Calculated properties

Calculations on CsZnSbAs [#129] with PBE yield a ΔH$_f$ of -0.3 eV/atom.
With r²SCAN, we obtain for LiHS [Fdd2] a ΔH$_f$ of -0.8 eV/atom. As measured, LiHS (phase not stated) has a formation enthalpy of -254.4 kJ/mol.
Calculations on C$_{20}$Sb$_3$O$_2$F$_5$ [#1] with r²SCAN+rVV10 yield a ΔH$_f$ of -0.7 eV/atom.
Calculations on RbBiO$_2$ [#166] with r²SCAN yield a ΔH$_f$ of -1.3 eV/atom.
With r²SCAN, we obtain for Y$_3$Mg$_3$Al$_2$Si [#174] a ΔH$_f$ of -0.4 eV/atom.
Calculations on VRe$_2$ [#164] (NSP calculation) with r²SCAN yield a ΔH$_f$ of -0.2 eV/atom.
Calculations on Ag5Pb2O6 [P-31m] with r²SCAN yield a ΔH$_f$ of -0.5 eV/atom.
Calculations on Mn$_3$FeCrS$_5$ [#20] with r²SCAN+rVV10 yield a ΔH$_f$ of -0.9 eV/atom.
With r²SCAN+U, we obtain for PbCoF$_6$ [#12] a ΔH$_f$ of -2.2 eV/atom.
Calculations on Na$_2$CuN [#57] with HSE06 yield a ΔH$_f$ of 0.1 eV/atom.
Calculations on KCo$_2$F$_6$ [#31] with r²SCAN+U yield a ΔH$_f$ of -2.4 eV/atom.
Calculations on KFeCr$_2$O$_8$ [#12] with r²SCAN+U yield a ΔH$_f$ of -1.8 eV/atom.
With r²SCAN+rVV10, we obtain for IrTeBr [#156] a ΔH$_f$ of -0.3 eV/atom.
Calculations on VCr$_2$Ge$_2$ [#57] with r²SCAN yield a ΔH$_f$ of 0.0 eV/atom.
Calculations on SmMgZn$_2$ [#225] with r²SCAN yield a ΔH$_f$ of -0.4 eV/atom.
With r²SCAN, we obtain for NaPd$_2$H$_2$ [#166] a ΔH$_f$ of -0.2 eV/atom.
With r²SCAN, we obtain for Cs$_3$VSe$_4$ [#217] a ΔH$_f$ of -1.3 eV/atom.
With r²SCAN, we obtain for Li2Nb7O11 [P-3m1] a ΔH$_f$ of -2.5 eV/atom.
Calculations on Ba$_3$PBr$_3$ [#10] with r²SCAN yield a ΔH$_f$ of -2.1 eV/atom.
With r²SCAN, we obtain for NaCO3 [P21/c] a ΔH$_f$ of -1.4 eV/atom.
With r²SCAN+D4, we obtain for BiHgO2Br [Pbcn] a ΔH$_f$ of -0.9 eV/atom.
Calculations on MnWO3F3 [No. 1] with r²SCAN+U yield a ΔH$_f$ of -2.5 eV/atom.
With r²SCAN, we obtain for Li$_6$RhBr$_8$ [#139] a ΔH$_f$ of -1.5 eV/atom.
Calculations on CeRu2Si2 [No. 139] with PBE yield a ΔH$_f$ of -0.9 eV/atom.
Calculations on Na$_2$PbSnO$_4$ [#13] with r²SCAN yield a ΔH$_f$ of -1.6 eV/atom.
With r²SCAN, we obtain for RbKSmNbO$_5$ [#129] a ΔH$_f$ of -2.9 eV/atom.
With PBE, we obtain for Mn$_2$SeS [#166] a ΔH$_f$ of -0.4 eV/atom.
Calculations on HgBrF [#129] with r²SCAN+rVV10 yield a ΔH$_f$ of -1.0 eV/atom.
Calculations on EuAuAl [#62] with r²SCAN yield a ΔH$_f$ of -0.7 eV/atom.
With r²SCAN+U, we obtain for CaNiPt$_3$O$_8$ [#166] a ΔH$_f$ of -1.2 eV/atom.
With r²SCAN, we obtain for LiGe$_2$N$_3$ [#36] a ΔH$_f$ of -0.4 eV/atom.
With HSEsol, we obtain for CsKHg$_2$Cl$_6$ [#97] a ΔH$_f$ of -1.3 eV/atom.